First-principles data

Formula, Space group, Theory, Remark, Formation energy [eV/atom]
LiCd2InSe4, I-42m, HSE06, -, -0.89
SrInCuS2Se, Cmcm, PBEsol, -, -0.95
CsB3S5, P1, LDA, doubtful: it includes the strain energy of another functional's geometry, -0.72
Ti6AgSe8, R-3, PBEsol, -, -0.98